With DFT-r2SCAN, we obtain for the (100) surface of orthorhombic PrH$_3$ in No. 44 an E$_{surf}$ of 0.9 J/m2. Calculations on the (100) surface of FePd6Pt in Fm-3m with DFT-r2SCAN yield an E$_{surf}$ of 1.8 J/m2. With DFT-r2SCAN, we obtain for the (112) surface of tetragonal Mn$_3$CuPo$_4$ in No. 121 (spin polarization neglected) an E$_{surf}$ of 0.3 J/m2. Calculations on the (001) surface of tetragonal V$_4$MnFe$_3$ in No. 123 with DFT-r2SCAN yield an E$_{surf}$ of 2.7 J/m2.